Calculated properties

derived from HSE06, and from the study of self-trapping (r2SCAN, with the carrier's self-interaction removed), with any spin-orbit correction predicts that geikielite (MgTiO3) in R-3 has a calculated band gap, with any spin-orbit shift, less the depth of the self-trapped electron's level of 3.72 eV.
a learned potential, on slabs that it relaxed and DFT didn't gives La₇Mo₇O₃₀ in R3̄ a mean surface energy of the equilibrium shape, from slabs that a learned potential relaxed and DFT didn't of 0.75 J/m², a share of the equilibrium shape on its main form of face, from slabs that a learned potential relaxed and DFT didn't of 70 %, a flatness of the equilibrium shape, from slabs that a learned potential relaxed and DFT didn't of 1, an elongation of the equilibrium shape, from slabs that a learned potential relaxed and DFT didn't of 1.88 and a sphericity of the equilibrium shape, from slabs that a learned potential relaxed and DFT didn't of 0.86.
DFT-HSE06 gives Ge₂Te₃ in R3̄ a calculated band gap of 1.76 eV.
r2SCAN+rVV10 predicts that Al₂Ca₃O₆ in R3 has a net magnetic moment of 0.00 μB/atom.